When the thallium zirconium fluoride Tl2ZrF6 in P-3m1 (under 5 GPa pressure) is calculated with SOGGA, the wavenumber of the lowest-lying optical phonon at the Brillouin zone centre (negative if imaginary) is 53.20 1/cm, the average high-frequency dielectric constant is 3.407, the n∞ (orientational average) is 1.846 and the signed birefringence (nε − nω) is -0.052. When ordered Rb0.5K0.5AsF4 in C2 is calculated with r2SCAN+D3(BJ), the calculated Eg^dir is 5.386 eV. We ran HSE06+D3(BJ) on the lutetium gallium telluride LuGaTe3 in Cmc21 (lattice fixed to that of ScGaTe3) and found that its calculated Eg^dir is 0.822 eV. We ran r2SCAN on SrBi2ZrO6 in R-3 and found that its heat of formation is -2.3 eV per atom.